Simulation summary

compound & space group & method & volume [Å³/atom] \\
\hline
Rh1 Sc1 Te1 & F-43m & DFT (r2SCAN) & 20.6 \\